{"formula": "amorphous HfO2 with 6.7 OH per nm²", "case": "band of the O-H stretch of hydrogen-bonded OH bonded to two Hf (one mode per cell) at the reacting site after the step O-H* + SiMe3(NMe2) → O-SiMe3* + HNMe2, 1.2 nm² cell", "xc": "rev-vdW-DF2", "remark": "such values missed their lab check in r2SCAN+rVV10; one small patch, and a learned potential made the glass; the product may have lower forms", "wave number (harmonic) [cm⁻¹]": 3253}
{"formula": "a Si dangling bond (backed by two C and one O) near the interface of SiO2 on 3C-SiC(001)", "case": "0.8 Å into the 3C-SiC from interface 1", "xc": "HSE06", "remark": "one site in one model; one charge is only metastable; this method failed its lab check", "transition level above valence band of 3C-SiC (0/-1) [eV]": 2.67, "transition level below conduction band of 3C-SiC (0/-1) [eV]": -0.45, "(0/-1) charge transition level above the VBM of amorphous SiO2 [eV]": 4.81, "(0/-1) charge transition level below the CBM of amorphous SiO2 [eV]": 2.66}
{"formula": "the aqueous cleavage of the Hf-O bond of Hf(OH)3-OZr(OH)3 (a cluster model of doped or mixed HfO2) by acid hydrolysis with H3O⁺", "case": "3 further explicit waters, etchant at 1 mol/L, hydrolysis", "xc": "PBE0-D3(BJ)/SMD//B3LYP-D4", "remark": "this method missed its lab check; the change with temperature is unreliable; a lower path may exist; the metal has fewer neighbors than in many solids, so may react far more easily than its film; the metal may hold too few waters; ωB97M-V's barriers on metals are below measured ones; forms with a further bridge, which can be much lower, were left out", "base-10 logarithm of the per-bond Eyring rate in s⁻¹ at 80 °C and an etchant concentration of 1 mol L⁻¹": 4.1, "base-10 logarithm of the per-bond Eyring rate in s⁻¹ at 160 °C and an etchant concentration of 1 mol L⁻¹": 5.4}
{"formula": "amorphous Al2O3 on amorphous InGaZnO4", "case": "Al atom (bonded to 5 O at 1.83 to 1.93 Å and 1 F at 2.08 Å; bonded to the added F; 1.2 Å into the amorphous Al2O3 from the interface) at W on Ga's site with added F (charge +2; at the interface) in a stack", "xc": "r2SCAN ΔSCF on HSE06 geometries", "remark": "atoms' shifts narrowly missed their lab check; one small model of the interface; includes a wider rearrangement of the stack; atoms move off their sites; the frozen core made Al's shifts 12% off in test molecules", "Al 2p core-level shift (CLS) referenced to the same atom in the defect-free cell [eV]": 0.78}
{"formula": "Ti3SiC2", "sg": "P63/mmc", "case": "Cd on C's site", "xc": "PBEsol on r2SCAN geometries", "remark": "not checked against measurements", "dissolution energy of Cd with bulk Cd and diamond as reference states [eV]": 7.21}
{"formula": "amorphous ZrO2 on an amorphous Al2O3 substrate", "case": "Zr atom (bonded to 7 O at 2.03 to 2.60 Å; 2.4 Å from the defect's centre; 3.9 Å into the amorphous ZrO2 from the interface) at an O vacancy (charge 0; 4.1 Å into the amorphous ZrO2 from the interface) in a stack", "xc": "HSE06 ΔSCF", "remark": "atoms' shifts narrowly missed their lab check; one small model of the interface; includes a wider rearrangement of the stack", "Zr 3d core-level shift (CLS) referenced to the same atom in the defect-free cell [eV]": -1.63}
{"formula": "alpha-quartz silica", "case": "S_{O}-Mg_{Si} pair, charge +1, spin 1/2, about C1 symmetry, nucleus: O with 1 Si at 1.59 Å and 1 Mg at 1.86 Å, 2.53 Å from the atom with the most spin", "xc": "HSE06", "remark": "this charge is never the stable one", "p-projected spin magnetization within the atom's PAW sphere [electrons]": 0.100}
{"formula": "WC (tungsten carbide)", "sg": "P-6m2", "case": "freestanding 0.71-nm-thick (0001)-oriented thin film, 5 atomic layers, both faces W-terminated, with 6.8 F atoms/nm² adsorbed in an ordered layer on the top face, 300 K, current along [1-100]", "xc": "PBEsol on rescaled r2SCAN geometries", "remark": "not checked against measurements", "ballistic conductance per width G/W at -0.2 eV relative to the Fermi level [G₀/nm]": 4.78, "ballistic conductance per width G/W at -0.1 eV relative to the Fermi level [G₀/nm]": 5.19, "ballistic conductance per width G/W at +0.1 eV relative to the Fermi level [G₀/nm]": 5.80, "ballistic conductance per width G/W at +0.2 eV relative to the Fermi level [G₀/nm]": 5.04}
{"formula": "amorphous ternary oxide containing indium and zinc in a mole ratio of 1 to 5", "case": "O atom (neighbours Zn at 1.91 Å (which has 4 O), Zn at 1.93 Å (4 O), In at 2.02 Å (5 O)), defect-free, quenched sample 6", "xc": "r2SCAN", "remark": "not checked against measurements; a learned potential made the glass", "O 1s binding energy shift in the initial-state approximation, relative to the O mean in the pristine film [eV]": -0.61}
{"formula": "Mo (molybdenum)", "sg": "Im-3m", "case": "pair of substitutional silicon (replacing molybdenum) and interstitial carbon atoms, 108-site supercell, 2.40 Å apart, sharing no host neighbours, C beside 5 Mo", "xc": "r2SCAN", "closest C-Mo contact [Å]": 1.93}
{"formula": "reaction Ru(cod)(CO)3* → Ru(CO)3* + cod* on Ru(0001) precovered with 7.5 O per nm²", "case": "1.59 nm² cell, cod: 1,5-cyclooctadiene", "xc": "r2SCAN+rVV10//rev-vdW-DF2", "remark": "the same calculation in rev-vdW-DF2 missed its lab check on clean surfaces' barriers; a ligand is bound by another atom than usual; the barrier may be far too high, as the path may not begin at the reactant's lowest pose; only an estimate, as no saddle converged", "energy barrier for the surface reaction from the adsorbed initial state [eV]": 2.35}
{"formula": "amorphous ternary oxide containing gallium and zinc in a mole ratio of 1 to 5", "case": "O atom (neighbours Zn at 1.93 Å (which has 3 O), Zn at 1.97 Å (4 O), Zn at 2.01 Å (4 O), Zn at 2.02 Å (4 O); 2.79 Å from the defect) at an O vacancy (charge 0; the missing O was bonded to 5 Zn; nearest metals Zn at 1.9 Å, Zn at 2.0 Å, Zn at 2.1 Å, Zn at 2.4 Å and Zn at 2.6 Å), 1 eV broadening, energy scale calibrated to ZnO's measured peak", "xc": "r2SCAN with a full core hole", "remark": "such values missed their lab check; a learned potential made the glass", "oxygen K-edge XAS onset (0.25 Mb cross-section threshold) [eV]": 531.89, "centroid energy of the O K-edge absorption spectrum between 528 and 548 eV [eV]": 538.62, "location of the 1st of 3 maxima in the O K-edge absorption cross-section [eV]": 534.3, "O K-edge absorption peak energy (2nd of 3 peaks) [eV]": 536.4, "photon energy at the 3rd of 3 O K-edge absorption maxima [eV]": 545.1}
{"formula": "the aqueous cleavage of the Si-H bond of SiH(NH2)2-H (a cluster model of hydrogen-rich nitride or polysilazane) by HF2⁻", "case": "3 further explicit waters, etchant at 1 mol/L, associative path", "xc": "r2SCAN-D4/SMD//B3LYP-D4", "remark": "this method missed its lab check", "ΔG(INT3) vs. separated reactants (bond broken, new group on the center, 25 °C) [kJ mol⁻¹]": -3.0, "Gibbs free energy change at 25 °C from the separated reactants to transition state 4 (H-transfer step) [kJ mol⁻¹]": -1.7, "relative Gibbs energy of the post-reaction complex (25 °C, separated reactants as zero) [kJ mol⁻¹]": -113.6}
{"formula": "Ti(CH3CH(CH3)O)4/SiH2Cl2 thermal ALD of TiSi2 on Si/Ti-terminated C54-TiSi2(131) (a < b < c setting)", "case": "doses: 10 Pa for 2 s then 100 Pa for 10 s, with 5 s purges", "xc": "a mean-field microkinetic model on RPBE//rev-vdW-DF2 (worse than guessing on published processes)", "remark": "this model missed its lab check; growth from the precursor alone may be false; the model has no sink for the precursor's carbon, so any that stays limits growth; saturation is unsure, as dense layers rebuild the surface; no growth of TiSi2, with solid SiC favoured; that may be false, as this functional puts deposition too far uphill; the precursor alone deposits more if its residues can form a compound", "net Si deposition per ALD cycle at 300 °C [atoms/nm²]": 0.00, "net Ti deposition per ALD cycle at 300 °C [atoms/nm²]": 0.00, "net Si deposition per ALD cycle at 400 °C [atoms/nm²]": 0.00, "net Ti deposition per ALD cycle at 400 °C [atoms/nm²]": 0.00}
{"formula": "(Mg, Hf) co-doped layered hexagonal AlN with 16.7% Mg and 16.7% Hf on the cation sites, layers held flat", "case": "clamped to the wurtzite phase's (0001) plane at +2% biaxial strain, one quasi-random Al32Mg8Hf8N48 cell", "xc": "r2SCAN+rVV10", "average volume per cation [Å^3]": 20.83, "c/a": 1.338, "(σ_xx + σ_yy)/2 with z along the plane normal, tensile positive [GPa]": -14.7}
{"formula": "normal Ge-O bond close to the Ge(001)/GeO2 interface", "case": "1.4 Å into the amorphous GeO2 from interface 1, total charge 0, reaction: Ge-O + H2 → Ge-H + H-O", "xc": "r2SCAN + harmonic transition-state theory", "remark": "one path at one site in one model; may include a change elsewhere in the stack; only H's modes are counted; no tunnelling; not checked against measurements", "k_f,H/k_f,D at 125 °C": 2.0, "k_f,H/k_f,D at 400 °C": 2.0, "ratio of reverse rate constants for H and D, k_r(H)/k_r(D), at 125 °C": 4.5, "ratio of reverse rate constants for H and D, k_r(H)/k_r(D), at 400 °C": 2.7}
{"formula": "zinc-blende gallium arsenide", "sg": "F-43m", "case": "W_{i} center, net spin 3 μB at charge +3 and 2 μB at charge +2", "xc": "DD-r2SCAN", "remark": "such values missed their lab check", "photoluminescence linewidth at 0 K for recombination of a conduction-band electron with the defect in charge state +3 [eV]": 0.12}
{"formula": "AlF3/α-AlF3(01-12) with one AlF3 unit added", "case": "reaction Al* + F* + CF3COOH(g) → Al(CF3COO)* + HF(g) at the added Al atom (originally bonded to 5 F), 1.92 nm² cell", "xc": "HSE06-D3(BJ)//r2SCAN+rVV10", "remark": "not checked against measurements; a state may be metastable", "ligand-uptake reaction energy [eV]": -0.16}
{"formula": "amorphous InGaZnO4 quenched at 3 K/ps", "case": "O atom (bonded to 2 In and 1 Ga; to 2 In and 2 Ga without the defect; 2.98 Å from the defect) at an O vacancy holding one H (charge +1; as H on metal; the missing O was bonded to 1 In, 1 Ga and 1 Zn; nearest metals Ga at 1.9 Å, Zn at 1.9 Å, In at 2.2 Å, Ga at 3.5 Å and Ga at 3.5 Å)", "xc": "r2SCAN", "remark": "such values missed their lab check; a learned potential made the glass", "nuclear quadrupole coupling constant C_Q of ¹⁷O [MHz]": 4.01, "quadrupolar asymmetry parameter η_Q": 0.34}
{"formula": "antiferrodistortive strontium titanate", "case": "Co_{Ti} center, charge -1, spin 2, about C1 symmetry, nucleus: O with 1 Ti at 1.87 Å, 1 Co at 2.02 Å and 2 Sr at 2.66 to 2.67 Å, 2.02 Å from the atom with the most spin", "xc": "HSE06", "remark": "the ground state is unsure; some of the distortion may be the host's own", "isotropic hyperfine parameter a for ¹⁷O [MHz]": -14.5, "anisotropic ¹⁷O hyperfine coupling constant b (A∥ = a + 2b) [MHz]": -2.57, "¹⁷O quadrupole coupling constant [MHz]": -1.85, "electric field gradient asymmetry parameter": 0.03, "spin density integrated over the atom's Voronoi cell [electrons]": 0.105, "local s-channel spin population (PAW-sphere projection) [electrons]": 0.007}
{"formula": "Ag diffusion along the coincidence interface of Cu(111) with Ta-terminated WC-type TaN(0001)", "case": "matched at 4:3 surface cells, rotated by 30°, TaN strained by -0.6% and -0.6%", "xc": "r2SCAN", "remark": "this method missed its lab check; an idealized interface", "migration energy of the Ag–vacancy pair on Cu sites along [-101] [eV]": 0.71, "migration energy of the Ag–vacancy pair on Cu sites along [1-21] [eV]": 0.71}
{"formula": "non-defective Al-O bond near the Al2O3-on-InAs(001) interface (In-terminated)", "case": "2.4 Å into the amorphous Al2O3 from interface 1, the upper cation-terminated (001) face of InAs against Al2O3, total charge 0, reaction: among the atoms of Al-O + H2, a step that breaks O-Al, O-Al, Al-O, Al-O, Al-O, Al-O and H-H and forms In-H, Al-O, Al-O, O-Al and O-H", "xc": "r2SCAN", "remark": "one path at one site in one model; a more direct path may be much lower; HSE06 and r2SCAN have different tops; not checked against measurements", "E_TS relative to neutral site + H2(g) [eV]": 1.47}
{"formula": "ordered Hf0.5Zr0.5O2", "sg": "Pc", "case": "W_{Hf}-Mg_{Hf} pair, polar orthorhombic phase, Hf and Zr in alternate (001) planes, charge -1, spin 1/2, about C1 symmetry, nucleus: W with 7 O at 1.92 to 2.27 Å, part of the defect and with the most spin", "xc": "HSE06", "remark": "transition-metal guests' couplings missed their lab check; the orbital term is left out, and may be large; the isotropic part lacks core polarization; in a test radical the isotropic part was over 25% off the all-electron value", "axial hyperfine parameter b for ¹⁸³W (with A∥ = a + 2b) [MHz]": -35.7}
{"formula": "B1 magnesium oxide", "case": "V_{O}-Ti_{Mg} pair, charge +1, spin 1/2, about C2v symmetry, nucleus: O with 1 Ti at 2.01 Å and 5 Mg at 2.14 to 2.22 Å, 2.01 Å from the atom with the most spin, mean of 2 alike", "xc": "HSE06", "isotropic hyperfine parameter a for ¹⁷O [MHz]": 3.21, "anisotropic ¹⁷O hyperfine coupling constant b (A∥ = a + 2b) [MHz]": -0.43, "¹⁷O quadrupole coupling constant [MHz]": -0.42, "electric field gradient asymmetry parameter": 0.15, "spin density integrated over the atom's Voronoi cell [electrons]": -0.006, "local s-channel spin population (PAW-sphere projection) [electrons]": -0.001}
{"formula": "one Ca atom on free-standing monolayer 1H-WS2 with a vacancy of one W and all its six S neighbours", "xc": "HSE06+rVV10 on r2SCAN+rVV10 geometries", "remark": "not checked against measurements; the empty opening is metastable; leaving the opening costs more", "E_b for penetration through the sheet, from the landing site [eV]": 0.51}
{"formula": "zinc-blende Si0.5Ge0.5", "case": "O_{i}-H_{i} pair, an ordered alloy, net spin 1 μB at charge 0 and 0 μB at charge -1", "xc": "DD-r2SCAN", "remark": "one charge is never the lowest (negative U)", "acceptor level (0/-) above E_v [eV]": 0.44, "acceptor level (0/-) below E_c [eV]": 0.66}
{"formula": "C-substituted Si site at the coincidence heterointerface of Si-terminated CoSi2(111) with body-centered cubic Ta(110)", "case": "one solute atom per 1.22 nm², matched at 5:8 surface cells, rotated by 24.7°, Ta strained by 0.5% and -1.5%", "xc": "PBEsol", "remark": "the same calculation in r2SCAN missed its lab check; an idealized interface, with no sites tried inside the Ta; the conductor would break within itself first", "change in ideal work of separation per segregant atom, Rice-Wang thermodynamic model, segregant on the Ta fracture surface (negative if embrittling) [eV]": -0.64}
{"formula": "alpha-alumina", "sg": "R-3c", "case": "Zn_{Al}-Ga_{Al} pair, charge +1, spin 1, about C1 symmetry, nucleus: O with 3 Al at 1.89 to 1.96 Å and 1 Zn at 2.07 Å, 2.63 Å from the atom with the most spin", "xc": "HSE06", "remark": "HSE06, which gave the structure, may spread the hole too far", "p-projected spin magnetization within the atom's PAW sphere [electrons]": 0.258}
{"formula": "CN on Si-precovered (17.7 nm⁻²), Si-terminated Mo3Si(110)", "case": "1.35 nm² cell", "xc": "rev-vdW-DF2", "remark": "this method missed its lab check on clean surfaces; the surface itself rearranges; the search may have missed a lower arrangement of the layer", "E_f [CH4(g)/NH3(g)/H2(g) reference] [eV]": 2.65, "ΔΔE_ads vs. clean surface (positive = weaker binding) [eV]": 0.15}
{"formula": "hydroxylated monoclinic ZrO2(001) slab carrying 7.5 bridging OH groups per square nanometer", "case": "band of the O-H stretch of OH bonded to two Zr (one mode per cell) at the reacting site after the step O-H* + HfCl4 → O-HfCl3* + HCl, 1.1 nm² cell", "xc": "r2SCAN+rVV10", "remark": "the product may have lower forms", "average length of the bonds undergoing the stretching vibration [Å]": 0.961, "interatomic force constant along the bond axis, from the Cartesian Hessian [eV/Å²]": 49.8}
{"formula": "perovskite KTaO3 with 6 Nb for Ta in 8 formula units", "case": "one quasi-random cell, stress-free, space group Cm, pseudocubic axes a ≤ b ≤ c, single domain at 0 K and fixed strain", "xc": "r2SCAN+rVV10 with PBEsol's Born charges and ε∞", "remark": "this method missed its lab check; seems to include a switch that may be irreversible; the cell is polar, so this may be a frozen ferroelectric's response; one mode may be slightly unstable; the soft mode is very sensitive to the pseudopotentials", "large-signal permittivity along b over ±1 MV/cm": 262, "induced polarization along b at 1 MV/cm (stiffer sense) [μC/cm²]": 4.75, "stored energy density at 1 MV/cm along the b axis for the stiffer field polarity [J/cm³]": 2.21, "field-induced polarization at 1 MV/cm along b in the softer sense [μC/cm²]": 41.46, "b-axis energy storage density (ESD) at 1 MV/cm in the softer sense [J/cm³]": 2.79}
{"formula": "amorphous CaMgSi2O6", "case": "reaction Ca-O + HF → Ca-F + H-O of one molecule with one Ca-O bond, at one 2.26 Å bond picked as typical, with the attacked Ca bonded to 6 O, and the leaving O to 1 Si and 3 Ca at angles of 90°, 117° and 127° to the bond", "xc": "rev-vdW-DF2 on r2SCAN+rVV10 geometries", "remark": "the same calculation in r2SCAN+rVV10 missed its lab check on reaction energies; a learned potential made the glass; other bonds change too; the search is unsure in glasses with a metal; the molecule falls apart with no barrier; the attacked bond doesn't fully break; includes a lasting rearrangement of the glass", "energy of reaction from the separated gas molecule and glass, negative when energetically favored [eV]": -0.01}